Si2As3PO14 in P1, +2% biaxial strain in the (001) plane; DFT-PBEsol; hole mass (harmonic mean over directions): 2.336 m_e; energy relative to the unstrained cell: 7.089 meV/atom; mean in-plane stress, positive in tension: 5.698 GPa
GeSi2O6 in C2, monoclinic; HSE06@PBE; calculated band gap: 6.68 eV
KPbCl3 in Pm-3m, cubic; DFT-PBEsol; lowest optical phonon at the zone centre (negative if imaginary): -67.73 cm⁻¹
Hg2AsF in R3m, rhombohedral, at a pressure of 10 GPa; DFT-r2SCAN; density of states within about 0.2 eV of the Fermi level: 0.223 states/eV per atom; mean Fermi velocity: 6.731 10⁵ m/s